Calculated properties

* Al2 Cu1 (I4/mcm), Cu self-interstitial (Cu_{i}): r²SCAN (remark: this method missed its lab check on diffusion in compounds) activation energy for migration within the ab plane 1.35 eV, activation energy for diffusion in the basal plane (formation + migration), stoichiometric crystal at 300 °C 2.57 eV, migration energy along the c axis 0.72 eV, activation enthalpy for diffusion parallel to c, ΔHf + ΔHm, at stoichiometry and 300 °C 1.95 eV
* bare NiSi(010), in the setting Pnma, whose b is the shortest axis, Cl atom (bonded to Si of the surface) of reacted SiMe2Cl2 (split into C2H6ClSi (on Ni and Si) and Cl (on Si)), coverage 0.89 per nm²: PBEsol ΔSCF on r2SCAN+rVV10 geometries (remark: its lab check passed, but had no case like this; the thin slab distorts; the surface is metastable, as it has a lower form; other products may be lower) Cl 2p3/2 BE (vs. EF, one-point calibration to experiment) 198.80 eV
* decomposition NH2* → NH* + H* over Si-terminated PtSi(011), indexed with b < a < c: harmonic transition-state theory on rev-vdW-DF2 (remark: this method missed its lab check on barriers) log10 of the rate constant of the forward reaction in s⁻¹ at 200 °C -5.8, log10 of the rate constant of the forward reaction in s⁻¹ at 300 °C -2.6, log10 of the rate constant of the forward reaction in s⁻¹ at 400 °C -0.3
* the aqueous equilibrium [TiO2Cl(OH)]²⁻ + Cl⁻ + H⁺ ⇌ [TiOCl2(OH)2]²⁻: LC-ωPBE-D3(BJ)/SMD//B3LYP-D4 with no outer waters and a literature proton hydration energy (remark: not checked against measurements, and ωB97M-V/SMD's mean absolute error on binding constants is 8.1 log units) log10(Keq) at T = 25 °C 18.6
* non-crystalline HfO2 with 6.7 surface OH groups per square nanometer, HfCl4 adsorbed on a full inhibitor layer of trimethoxy(propyl)silane (bound by Si(nPr)(OMe)3 + H* → SiC5H13O2* + CH4O; 2.5 per nm²), 1.19 nm² supercell, gas pressure 10 Pa: transition-state theory on ωB97M-V//r2SCAN+rVV10 (remark: not checked against measurements; it binds more strongly between the inhibitors; one patch of a glass that a learned potential made; rates may be too high at low temperature; with estimated vibrations) log10 of the equilibrium fractional coverage by the intact molecule at 250 °C, ignoring reactions -1.7
* gas-phase ion-pair formation e⁻ + InHMe → InMe⁺ + H⁻ + e⁻: B2GP-PLYP-D3(BJ)//ωB97X-D3(BJ) (remark: not checked against measurements) thermochemical reaction threshold ΔE(0 K) 8.06 eV
* As1 Nb1 (I41md), freestanding 0.45-nm-thick (112)-oriented thin film, Nb-terminated upper face, dissimilar lower face, 4 atomic layers, I ∥ [11-1] at 300 K: r²SCAN (remark: not checked against measurements) ballistic conductance per unit width for a Fermi level shift of -0.2 eV 2.77 G₀/nm, ballistic conductance per unit width for a Fermi level shift of -0.1 eV 0.513 G₀/nm, ballistic conductance per unit width for a Fermi level shift of +0.1 eV 0.454 G₀/nm, ballistic conductance per unit width for a Fermi level shift of +0.2 eV 1.64 G₀/nm
* one Ru atom on free-standing graphene with a Stone-Wales defect: r2SCAN+rVV10 (remark: this method missed its lab check) depth of the deepest binding site below the free-atom energy (positive if bound) 2.38 eV, transition-state energy for penetration relative to the free atom 0.56 eV, relative energy of the deepest site (zero: Ru atom in its bulk) 4.29 eV, saddle-point energy for Ru permeation through the sheet, relative to bulk Ru 7.23 eV, most favourable site energy, adatom on the perfect sheet taken as zero -0.94 eV, energy relative to an adatom on the pristine sheet at the transition state for passing through 2.00 eV
* β-Si3N4(0001) surface terminated with 6.0 F and 6.0 NH per nm², ligand transfer F* + Si(CH3)4 → CH3* + SiF(CH3)3, which hands CH3 to a top Si atom (originally bonded to 3 N and 1 F), 1.50 nm² surface cell: transition-state theory on ωB97M-V//r2SCAN+rVV10 (remark: r2SCAN+rVV10 missed its lab check on barriers; a lower path may exist) log10 of the first-order rate constant in s⁻¹ for reaction of the adsorbed reactant at 150 °C -28.1, log10 of the first-order rate constant in s⁻¹ for reaction of the adsorbed reactant at 250 °C -20.4, log10 of the first-order rate constant in s⁻¹ for reaction of the adsorbed reactant at 350 °C -15.1
* gas-phase dissociative ionization e⁻ + AlMe2(OAc) → AlMe2 + OAc⁺ (rearranged) + 2 e⁻: B2GP-PLYP-D3(BJ)//ωB97X-D3(BJ) (remark: not checked against measurements) thermochemical reaction threshold ΔE(0 K) 13.59 eV
* cyclo[CH2CH2CH2CH2CH2CH2CHCH] adsorbed on Si-terminated IrSi(011) (axes b < a < c): r2SCAN+rVV10//rev-vdW-DF2 (remark: the same calculation in rev-vdW-DF2 missed its lab check on binding energies) ΔG_ads (harmonic approximation, 200 °C, 10 Pa) -0.30 eV, ΔG_ads (harmonic approximation, 300 °C, 10 Pa) -0.01 eV, ΔG_ads (harmonic approximation, 400 °C, 10 Pa) 0.28 eV
* conversion of Ta(NH)Cl* to Ta(HCl)N* on N-terminated ε-TaN(10-11): harmonic transition-state theory on optB88-vdW//rev-vdW-DF2 (remark: the same calculation in rev-vdW-DF2 missed its lab check on barriers; only an estimate, as no saddle converged) log10 of the rate constant of the forward reaction in s⁻¹ at 200 °C -14.6, log10 of the rate constant of the forward reaction in s⁻¹ at 300 °C -9.7, log10 of the rate constant of the forward reaction in s⁻¹ at 400 °C -6.2, base-10 logarithm of the reverse reaction rate constant in s⁻¹ at 300 °C 9.9
* silicon dangling bond with two Si neighbors and one O neighbor, near the interface of a ZrO2/SiO2 bilayer on Si(001), d = 0.6 Å into Si, interface 1: upper Si(001)/SiO2: HISS (remark: one site in one model; shallow levels aren't counted) stable charge state q for EF = EV (Si) 1 e, stable charge state with the Fermi level at the conduction band minimum of Si 0.00 e
* α-cristobalite SiO2(101) with 4.9 single silanols per nm², surface O atom (bonded to H, and to Al of the adsorbate; accepting an H bond from O; 1.1 Å above the adsorbate-free surface's top heavy atom) beside reacted AlCl (turned into AlClHO (with OH from the slab, on O and Si)), coverage 0.61 per nm²: HSE06 ΔSCF on r2SCAN+rVV10 geometries (remark: its lab check passed, but had no case like this; other products may be lower) O 1s binding energy (referenced to the vacuum level of the adsorbate-free surface, calibrated to one measured line) 537.88 eV, ΔBE(O 1s) vs. the substrate peak -0.07 eV
* wurtzite ZnO (P63mc), vacancy of O next to interstitial H, net spin 1 μB at charge +2 and 0 μB at charge +1, in a metastable form at charge +1: r²SCAN (remark: one charge is never the lowest (negative U); the pair isn't bound at some charges; one charge would lose its carrier to a band; from an extrapolated curve; such barriers missed their lab check, and real ones can be far lower) Marcus electron-capture barrier, q = +2 0.06 eV, Marcus-theory energy barrier to hole capture, initial charge +1 0.26 eV
* Mo(110), with half a layer of O in threefold hollows (2×1), N atom (in C9H17HfN2; bonded to 2 C and Hf) of reacted HfCp(NMe2)3 (split into C9H17HfN2 (on Mo and O) and C2H6N (on Mo)), coverage 0.89 per nm²: RPBE ΔSCF on r2SCAN+rVV10 geometries (remark: its lab check passed, but had no case like this; other products may be lower; the hole is probably overscreened in this small cell) N 1s BE (vs. EF, one-point calibration to experiment) 397.96 eV